Formula  Case  Theory  Length of the shortest adsorbate-to-surface O-Cu bond [Å]
acetic acid adsorbed on bare Cu(110)  coverage 0.93 per nm², intact  vdW-DF2  2.15